First-principles data

amorphous In-Ga-Zn oxide (In:Ga:Zn = 1:1:2), O atom (bonded to 4 Zn; 2.79 Å from the defect) at an O vacancy holding one H (charge -1; as H on metal; the missing O was bonded to 1 In, 1 Ga and 2 Zn; nearest metals In at 1.7 Å, In at 2.1 Å, Zn at 2.2 Å, Ga at 2.7 Å and Zn at 3.2 Å); LAK on r²SCAN geometries (remark: such values missed their lab check; a learned potential made the glass; metals trap two of the electrons, and in HSE06 such forms are almost never as stable as charge +1; includes a lasting rearrangement of the glass); nuclear quadrupole coupling constant C_Q of ¹⁷O -1.27 MHz
low-density amorphous InGaZnO4 (4.75 g/cm³), O atom (bonded to 3 Ga at 1.87 to 1.96 Å), non-defective cell, melt-quench realization 7; HSE06 on r²SCAN geometries (remark: such values missed their lab check; a learned potential made the glass); nuclear quadrupole coupling constant C_Q of ¹⁷O 5.30 MHz
amorphous Ga2O3, O atom (bonded to 4 Ga at 1.91 to 2.24 Å), defect-free, quenched sample 4; r2SCAN (remark: such values missed their lab check; a learned potential made the glass); nuclear quadrupole coupling constant C_Q of ¹⁷O 1.14 MHz; asymmetry parameter η of the electric field gradient tensor 0.86
amorphous InGaZnO_x (In/Ga/Zn molar ratio 4/2/3), O atom (bonded to 3 In and 1 Zn at 2.00 to 2.32 Å), non-defective cell, melt-quench realization 5; HSE06 on r²SCAN geometries (remark: such values missed their lab check; a learned potential made the glass); nuclear quadrupole coupling constant C_Q of ¹⁷O 3.28 MHz